Simulation summary

compound  symmetry  case  theory  remark  log10 of the vacancies per host atom needed to trap half of the P (100 °C)  log10 of the vacancies per host atom needed to trap half of the P (400 °C)  log10 of the vacancies per host atom needed to trap half of the P (800 °C)
TiSi₂  Fddd  bound P–vacancy pair, with the vacancy on the Ti site,  r2SCAN+rVV10 on rescaled r2SCAN geometries  not checked against measurements; the lowest interstitial has a host atom off its site, which may take a high barrier to reach; in the undisturbed crystal it would dissolve less, bind to vacancies more strongly and perhaps move faster  -27.6  -15.3  -9.6
CoAl  Pm3̄m  bound P–vacancy pair, with the vacancy on the Co site,  RPBE on rescaled r2SCAN geometries  not checked against measurements; run without spin, though r2SCAN would give the crystal moments; the small cell strains the interstitial, raising its energy  -50.6  -28.0  -17.5